r²SCAN run on Cu (space group Fm-3m), cleavage through a sheet of Mn on Cu sites in the (111) plane, 18.09 Mn per nm² or 1 per primitive cell of the plane, neutral cell, cut between atomic planes 2.06 Å apart (remark: not checked against measurements) finished: change in rigid work of separation per Mn atom relative to the pure crystal = 0.09 eV, maximum traction under rigid separation = 23.8 GPa, relative shift of the maximum traction from the pure-crystal value = 7.1 %